DFT results

| compound | case | method | remark | result |
|---|---|---|---|---|
| ZnTe (F-43m) with Ga on 3.12% of the Zn sites (5.6×10²⁰ cm⁻³) | periodic array of neutral dopants, at the undoped r2SCAN+rVV10 lattice, no spin-orbit coupling | TASK on r2SCAN geometries | not checked against measurements | total magnetic moment per dopant 1 μ_B; atom-resolved magnetic moment M(Ga) 0.32 μ_B; magnetic moment on the atoms neighboring Ga 0.39 μ_B |
| substitutionally W-doped MgZnO₂ (Pmc21), W_Mg on 3.12% of the Mg sites, 6.6×10²⁰ cm⁻³ | ordered (non-random) alloy, ordered array of neutral dopants, undoped-host r2SCAN cell, site point group Cs, SOC off | r²SCAN | not checked against measurements; another form is close in energy, and other methods may prefer it | total magnetic moment per dopant 2.82 μ_B; atom-resolved magnetic moment M(W) 1.83 μ_B; magnetic moment on the atoms neighboring W 0.29 μ_B |
| V-substituted SiGe (F-43m, 1.56% V occupancy on the Ge site, 3.7×10²⁰ cm⁻³) | ordered-alloy model without spin-orbit coupling, periodic arrangement of neutral dopant atoms, undoped bulk r2SCAN cell dimensions | r²SCAN | not checked against measurements | total magnetic moment per dopant 2.3 μ_B; atom-resolved magnetic moment M(V) 1.91 μ_B; magnetic moment on the atoms neighboring V -0.11 μ_B |
| 3C-SiC:Mg (F-43m, [Mg] = 3.0×10²¹ cm⁻³, 6.25% of Si sites) | periodically repeated neutral dopants, lattice constants fixed at the undoped r2SCAN values, no SOC | TASK on r2SCAN geometries | not checked against measurements; its carriers are neither clearly free nor bound | total magnetic moment per dopant 2 μ_B; atom-resolved magnetic moment M(Mg) 0.05 μ_B; magnetic moment on the atoms neighboring Mg 0.78 μ_B |
| P3̅m1 HfS₂ with V at 6.2×10²⁰ cm⁻³ on 4.17% of Hf sites | layered bulk, periodic dopants (q = 0), undoped r2SCAN+rVV10 cell, w/o SOC | LAK on r2SCAN+rVV10 geometries | not checked against measurements | total magnetic moment per dopant 1 μ_B; atom-resolved magnetic moment M(V) 1.17 μ_B; magnetic moment on the atoms neighboring V -0.14 μ_B |
| heavily manganese-doped ZnO (P63mc, 6.25% of the zinc replaced, 2.6×10²¹ dopant atoms/cm³) | periodically repeated neutral dopants, lattice constants fixed at the undoped r2SCAN values, no SOC | r²SCAN | not checked against measurements | total magnetic moment per dopant 5 μ_B; atom-resolved magnetic moment M(Mn) 4.42 μ_B; magnetic moment on the atoms neighboring Mn 0.21 μ_B |
| InAlP₂ in the P-4m2 structure with 12.5% C occupancy of the Al sublattice (1.4×10²¹ cm⁻³) | ordered (non-random) alloy, ordered array of neutral dopants, undoped-host r2SCAN cell, site point group Cs, SOC off | r²SCAN | not checked against measurements; another form is close in energy, and other methods may prefer it | total magnetic moment per dopant 1 μ_B; atom-resolved magnetic moment M(C) 0.35 μ_B; magnetic moment on the atoms neighboring C 0.04 μ_B |
| O-substituted BAs (F-43m, As-site dopant fraction 3.12%, dopant concentration 1.1×10²¹ cm⁻³) | periodic neutral dopants on C_2v sites, pristine r2SCAN cell, no SOC | r²SCAN | not checked against measurements; another form is close in energy, and other methods may prefer it | total magnetic moment per dopant 1 μ_B; atom-resolved magnetic moment M(O) 0.03 μ_B; magnetic moment on the atoms neighboring O 0.41 μ_B |
| 4H polytype of SiC (P6₃mc) with zinc substituted for 6.25% of its silicon atoms (3.0×10²¹ dopants per cm³) | periodic neutral impurity centers of 3m symmetry, hexagonal site with a first shell of 4 C, pristine r2SCAN lattice vectors, non-SOC calculation | r²SCAN | not checked against measurements; another form is close in energy, and other methods may prefer it; its carriers are neither clearly free nor bound | total magnetic moment per dopant 0.41 μ_B; atom-resolved magnetic moment M(Zn) 0.05 μ_B; magnetic moment on the atoms neighboring Zn 0.20 μ_B |
| 3C-SiC (F-43m) with O on 3.12% of the Si sites (1.5×10²¹ cm⁻³) | periodic array of neutral dopants, at the undoped r2SCAN lattice, site symmetry mm2, no spin-orbit coupling | HSE06 on r2SCAN geometries | not checked against measurements | total magnetic moment per dopant 2 μ_B; atom-resolved magnetic moment M(O) 0.12 μ_B; magnetic moment on the atoms neighboring O 0.78 μ_B |
| 4H-SiC (P63mc) with Al on 0.781% of the C sites (3.8×10²⁰ cm⁻³) | periodic array of neutral dopants, site beside 4 Si (quasi-cubic), at the undoped r2SCAN lattice, site symmetry 3m, no spin-orbit coupling | r²SCAN | not checked against measurements; another form is close in energy, and other methods may prefer it | total magnetic moment per dopant 1 μ_B; atom-resolved magnetic moment M(Al) 0.13 μ_B; magnetic moment on the atoms neighboring Al 0.20 μ_B |
| InGaZnO4 (R3m) with Mn on 11.1% of the Zn sites (1.4×10²¹ cm⁻³) | crystal with Ga and Zn in separate layers, periodic array of neutral dopants, at the undoped r2SCAN lattice, no spin-orbit coupling | HSE06 on r2SCAN geometries | not checked against measurements | total magnetic moment per dopant 5 μ_B; atom-resolved magnetic moment M(Mn) 4.53 μ_B; magnetic moment on the atoms neighboring Mn 0.14 μ_B |